{"formula": "β-N4Si3", "case": "substitutional P impurity at the Si site complexed with a substitutional O impurity at the N site (PSi–ON), charge -1, spin 1/2, on the N site with 3 Si at a mean 1.73 Å, about C1 symmetry, nucleus: Si with 4 N at 1.73 to 1.76 Å, 2.99 Å from the atom with the most spin", "xc": "HSE06 hybrid DFT", "remark": "this charge is never the stable one; the isotropic part lacks core polarization", "smallest-magnitude principal value of the ²⁹Si hyperfine tensor [MHz]": -33.4, "²⁹Si hyperfine parameter A2 (principal values ordered by magnitude) [MHz]": -33.8, "silicon-29 hyperfine interaction along the principal axis of strongest coupling [MHz]": -38.6}
{"formula": "amorphous Ta2O5 with 4.7×10¹⁴ OH/cm²", "case": "reaction [C2H5O]* + MoO2Cl2 → Cl* + [C2H5O]MoO2Cl at a full inhibitor layer of ethanol (bound by EtOH + OH* → C2H5O* + H2O; 4.7 per nm²), less one molecule per cell,, surface cell area 1.27 nm², p = 10 Pa", "xc": "transition-state theory on ωB97M-V//r2SCAN+rVV10", "remark": "not checked against measurements; in the adsorbed product the ligand only bridges to the surface; no saddle was found; one patch of a glass that a learned potential made; the products lie above the transition state; the slab has a lower form; with estimated vibrations", "log10 of the net turnover frequency in s⁻¹ at 250 °C, neglecting competing reactions": 3.4, "log10 of the net turnover frequency in s⁻¹ at 400 °C, neglecting competing reactions": 3.6, "log10 of the net turnover frequency in s⁻¹ at 550 °C, neglecting competing reactions": 3.5}
{"formula": "a-Al2O3 with OH coverage of 7.2 nm⁻²", "case": "surface Al atom (bonded to 5 O, and to O of the adsorbate; 2.0 Å below the adsorbate-free surface's top heavy atom) beside intact adsorbed butanal, adsorbate coverage of 0.90 per nm²", "xc": "PBEsol ΔSCF on r2SCAN+rVV10 geometries", "remark": "one small patch, and a learned potential made the glass; the surface is metastable, as it has a lower form", "Al 2p3/2 core-level shift with respect to the substrate line [eV]": 0.60}
{"formula": "InP (indium(III) phosphide)", "case": "erbium-on-indium substitution, neutral", "xc": "DFT (PBEsol)", "Er–P interatomic distance (4 closest P neighbours) [angstrom]": 2.65, "Er–P stretching force constant for the 4 nearest P neighbors [eV/Å²]": 6.5}
{"formula": "an isolated pair of neutral N and Re atoms", "case": "lowest electronic state found, head-on collision, by centre-of-mass energy", "xc": "scalar-relativistic PBE0", "remark": "not checked against measurements", "minimum approach distance at an energy of 300 eV [angstrom]": 0.661, "minimum approach distance at an energy of 1000 eV [angstrom]": 0.4612, "minimum approach distance at an energy of 3000 eV [angstrom]": 0.3111}
{"formula": "gaseous WO2H2", "case": "name: dihydridodioxotungsten", "xc": "ωB97M-V without VV10//ωB97X-D3(BJ)", "remark": "not checked against measurements", "static electronic polarizability (αxx + αyy + αzz)/3 [Å^3]": 6.71}
{"formula": "Si(100)-2×1 saturated with one OH and one H per dimer (OH groups aligned on one side of the row)", "case": "band of the antisymmetric C-H stretch of CH3 bonded to Si (6 modes per cell) at the reacting site after the step O-H* + SiMe3(NMe2) → O-SiMe3* + HNMe2, computational cell 1.2 nm² in area", "xc": "rev-vdW-DF2", "remark": "not checked against measurements; the product may have lower forms", "per-cell infrared absorption intensity for light polarized normal to the surface [km/mol]": 16}
{"formula": "reaction AlCl3* → AlCl2* + Cl* on Al-terminated θ-CuAl2(001) precovered with 15.7 Al per nm²", "case": "slab area 1.46 × 10⁻¹⁴ cm² per cell", "xc": "harmonic transition-state theory on RPBE//rev-vdW-DF2", "remark": "may be too fast, as any rise to the separated fragments isn't counted", "log10(kf/s⁻¹) at 200 °C": 10.8, "log10(kf/s⁻¹) at 300 °C": 11.1, "log10(kf/s⁻¹) at 400 °C": 11.4, "log10 of the reactive sticking probability at 300 °C": 0.0}
{"formula": "InGaZnO4 (amorphous)", "case": "O atom (bonded to 2 In, 1 Ga and 1 Zn; to 2 In and 1 Zn without the defect; 2.59 Å from the defect) at interstitial H (charge -1; as H on metal; nearest metals In at 1.8 Å, In at 1.9 Å, Ga at 3.1 Å, Ga at 3.2 Å and Zn at 3.4 Å)", "xc": "HSE06 on r2SCAN geometries", "remark": "such values missed their lab check; a learned potential made the glass; usually not the lowest form at this charge; includes a lasting rearrangement of the glass", "¹⁷O quadrupolar coupling constant C_Q [MHz]": 2.01}
{"formula": "methylated amorphous SiO2 (a model of SiOCH), with 2.8 Si-CH3 and 1.4 OH per nm²", "case": "reaction O-H* + SiCl4 → O-SiCl3* + HCl, 1.45 nm² cell, gas at 10 Pa", "xc": "transition-state theory on optB88-vdW//r2SCAN+rVV10", "remark": "r2SCAN+rVV10 missed its lab check on sticking probabilities; one patch of a glass that a learned potential made; the slab may have a lower form", "Arrhenius activation energy of the reaction from the adsorbed state at 250 °C [eV]": 0.99, "log10 of the rate constant from the adsorbed state in s⁻¹ at 250 °C": 1.8, "log10 of the back-reaction rate constant in s⁻¹ at 250 °C": -2.5, "decadic logarithm of the reaction probability per incident molecule at 250 °C": -9.0}
{"formula": "the aqueous reaction H2O + SiCl3(OH) → HCl + SiCl2(OH)2", "case": "undissociated molecules at 1 mol/L in pure water, no explicit solvent", "xc": "DLPNO-CCSD(T)/CBS//B3LYP-D4 plus ωB97M-V/SMD solvation", "remark": "checked against only a few measurements", "ΔG at 25 °C [kJ mol⁻¹]": -22.0}
{"formula": "aqueous [CrO3F2]²⁻", "case": "trigonal bipyramidal, singlet", "xc": "B3LYP-D4/C-PCM with no outer waters", "bond distance between Cr and F [angstrom]": 1.964, "chromium–oxo bond distance [angstrom]": 1.616}